Computed values

We ran transition-state theory on RPBE with r2SCAN+rVV10's prefactor on a single B atom adsorbed on Mo(211) (remark: the same calculation in r2SCAN+rVV10 missed its lab check on barriers) and found that its hopping rate per path in the easiest direction at 25 °C is 0.33 s⁻¹, its hopping rate per path in the easiest direction at 100 °C is 170 s⁻¹, its hopping rate per path in the easiest direction at 250 °C is 200000 s⁻¹ and its hopping rate per path in the easiest direction at 400 °C is 1e+07 s⁻¹.
We ran transition-state theory on r2SCAN+rVV10 on an isolated Co adatom on Cu(111) with 25% Ag in the top layer (remark: not checked against measurements; the added element's arrangement is assumed) and found that its hopping rate per path in the easiest direction at 25 °C is 71000 s⁻¹, its hopping rate per path in the easiest direction at 100 °C is 2.6e+06 s⁻¹, its hopping rate per path in the easiest direction at 250 °C is 1.6e+08 s⁻¹ and its hopping rate per path in the easiest direction at 400 °C is 1.5e+09 s⁻¹.
We ran transition-state theory on RPBE with r2SCAN+rVV10's prefactor on a single Mn adatom on Zn(0001) (remark: the same calculation in r2SCAN+rVV10 missed its lab check on barriers; the search for paths was incomplete; a saddle lies slightly off the traced path; functionals disagree on its spin; only a scale, as the barrier is under 3 kT) and found that its hopping rate per path in the easiest direction at 250 °C is 1.3e+11 s⁻¹ and its hopping rate per path in the easiest direction at 400 °C is 2.3e+11 s⁻¹.
We ran transition-state theory on r2SCAN+rVV10 on a single In adatom on W(100) (remark: this method missed its lab check on barriers; the program warned about an electronic state; the slab's magnetism may be an artefact) and found that its hopping rate per path in the easiest direction at 25 °C is 0.029 s⁻¹, its hopping rate per path in the easiest direction at 100 °C is 20 s⁻¹, its hopping rate per path in the easiest direction at 250 °C is 34000 s⁻¹ and its hopping rate per path in the easiest direction at 400 °C is 2.1e+06 s⁻¹.
When a single Co adatom on Ru(0001) with Ti in a quarter of its top layer is calculated with transition-state theory on PBEsol with r2SCAN+rVV10's prefactor (remark: not checked against measurements; the added element's arrangement is assumed), the hopping rate per path in the easiest direction at 25 °C is 14 s⁻¹, the hopping rate per path in the easiest direction at 100 °C is 2700 s⁻¹, the hopping rate per path in the easiest direction at 250 °C is 1.1e+06 s⁻¹ and the hopping rate per path in the easiest direction at 400 °C is 3.2e+07 s⁻¹.
We ran transition-state theory on PBEsol with r2SCAN+rVV10's prefactor on a single Zn atom adsorbed on Ir(111) (remark: the same calculation in r2SCAN+rVV10 missed its lab check on barriers; only a scale, as the barrier is under 3 kT) and found that its hopping rate per path in the easiest direction at 400 °C is 2e+11 s⁻¹.
We ran transition-state theory on RPBE with r2SCAN+rVV10's prefactor on isolated W(ads) on biaxially strained Ag(111) (ε = −1.5%, compressive) (remark: not checked against measurements; only a scale, as the barrier is under 3 kT) and found that its hopping rate per path in the easiest direction at 25 °C is 4e+11 s⁻¹, its hopping rate per path in the easiest direction at 100 °C is 4.8e+11 s⁻¹, its hopping rate per path in the easiest direction at 250 °C is 5.9e+11 s⁻¹ and its hopping rate per path in the easiest direction at 400 °C is 6.7e+11 s⁻¹.
When a single Ga adatom on Pd(100) is calculated with transition-state theory on RPBE with PBEsol's prefactor (remark: the same calculation in r2SCAN+rVV10 missed its lab check on barriers; the slab's magnetism may be an artefact), the hopping rate per path in the easiest direction at 25 °C is 0.44 s⁻¹, the hopping rate per path in the easiest direction at 100 °C is 190 s⁻¹, the hopping rate per path in the easiest direction at 250 °C is 190000 s⁻¹ and the hopping rate per path in the easiest direction at 400 °C is 8.9e+06 s⁻¹.
We ran transition-state theory on HSE06//r2SCAN+rVV10 with r2SCAN+rVV10's prefactor on a single Cr adatom on Si(111), with one Cl on each top Si atom (remark: the same calculation in r2SCAN+rVV10 missed its lab check on barriers; the adatom is metastable, as it's lower once it enters or rearranges the surface; the program warned about an electronic state; only a scale, as the barrier is under 3 kT) and found that its hopping rate per path in the easiest direction at 100 °C is 2.5e+11 s⁻¹, its hopping rate per path in the easiest direction at 250 °C is 5.6e+11 s⁻¹ and its hopping rate per path in the easiest direction at 400 °C is 8.7e+11 s⁻¹.
When a single Ta adatom on monolayer h-BN under 1.5% of biaxial tension is calculated with transition-state theory on rev-vdW-DF2 with r2SCAN+rVV10's prefactor (remark: the same calculation in r2SCAN+rVV10 missed its lab check on barriers; functionals disagree on its spin; only a scale, as the barrier is under 3 kT), the hopping rate per path in the easiest direction at 250 °C is 2.4e+10 s⁻¹ and the hopping rate per path in the easiest direction at 400 °C is 4.6e+10 s⁻¹.
When an isolated Mo adatom on Al(111) with 25% Ga in the top layer is calculated with transition-state theory on r2SCAN+rVV10 (remark: not checked against measurements; the adatom is metastable, as it's lower once it enters or rearranges the surface; functionals disagree on its spin; the added element's arrangement is assumed), the hopping rate per path in the easiest direction at 25 °C is 1.7e+10 s⁻¹, the hopping rate per path in the easiest direction at 100 °C is 5.1e+10 s⁻¹ and the hopping rate per path in the easiest direction at 250 °C is 1.8e+11 s⁻¹.